First-principles data

Within r²SCAN, 3C-SiC (F-43m) with Sb on 0.926% of the Si sites (4.5×10²⁰ cm⁻³) (periodic array of neutral dopants, at the undoped r2SCAN lattice, no spin-orbit coupling) (remark: the same calculation in HSE06 missed its lab check) is found to have a calculated doping-induced change in the separation of the host-like conduction and valence band edges of -0.012 eV. 1/3[-12-10](10-10) slip in GaAs (space group P63mc) (between atomic planes 1.15 Å apart, between its closer planes) was studied in HSE06 on r2SCAN geometries (remark: not checked against measurements), where its unstable stacking fault energy γ_usf with relaxation only normal to the slip plane equals 1856 mJ/m². Within r2SCAN+rVV10, a C atom (bonded to 3 H and C; one of 2 alike) of intact adsorbed acetone on bare CoSi2(111), ending in a Si-Co-Si trilayer (coverage 0.91 per nm²) (remark: a bond of the surface opens) is found to have a d(C–H) of 1.09 Å, a carbon–carbon bond length of 1.52 Å and a height above the topmost non-hydrogen atom of the adsorbate-free surface of 3.1 Å. A Ga atom (neighbours O at 1.83, 1.84, 1.89 and 1.92 Å; nearest metal Ga at 2.73 Å; 2.02 Å from the defect) at an O vacancy (charge +1; the missing O was bonded to 1 In and 2 Ga; nearest metals In at 1.7 Å, Ga at 2.0 Å, Ga at 2.0 Å, Ga at 3.6 Å and Ga at 3.8 Å) in amorphous indium gallium zinc oxide with an atomic ratio of In:Ga:Zn = 1:2:1 was studied in r²SCAN (remark: a learned potential made the glass; this form is never the stable one in HSE06), where its s-projected atomic spin population (PAW sphere) equals 0.003 electrons, its p spin population ρ_p inside the atom's PAW sphere equals 0.006 electrons and its atomic d spin population ρ_d within the PAW radius equals 0.007 electrons. the SiCl2OH* → SiClOH* + Cl* step on ruthenium/silicon-terminated CsCl-type RuSi(110) was studied in rev-vdW-DF2 (remark: not checked against measurements), where its reaction energy at infinite separation of the adsorbed species equals 0.41 eV. One H2 molecule in amorphous SiOC (9 at.% C, no H, modeled as Si42C10O64) (at one cell's bottleneck, in a ring of 12 Si, 1 C and 11 O atoms, centred 2.84 Å from the nearest atom of the undisturbed glass, closest contact H to O 2.49 Å) was studied in r2SCAN+rVV10 (remark: the glass is a bond-switching model), where its diffusion jump length λ equals 5.1 Å, its Δr_max of the glass atoms (initial to final state of the jump) equals 0.0 Å, its diffusion barrier of that individual hop from its less stable site, with coarser settings equals 0.03 eV and its diffusion barrier of that individual hop from its more stable site, with coarser settings equals 0.05 eV. Within DD-r2SCAN, Pt_i in hexagonal GaN (in its lowest form at each charge) (remark: not checked against measurements) is found to have a donor level (0/+) above E_v of 1.43 eV, a d(E_T − E_V)/dp, +1/0 level of 2 meV/GPa and a shift per unit pressure of the (+1/0) trap depth measured from the conduction band edge, E_C − E_T of 35 meV/GPa. Within RPBE on r2SCAN geometries, Mo in solid solution in Nb2N (space group P-31m) (rich limits set by the pure elements or spontaneous vacancies, ignoring other compounds) (remark: the same calculation in r2SCAN missed its lab check; this route is in doubt) is found to have a Q (V_Nb mechanism, equilibrium, Nb-rich, from the most stable site) of 5.58 eV and a Q (V_Nb mechanism, equilibrium, N-rich, from the most stable site) of 4.36 eV.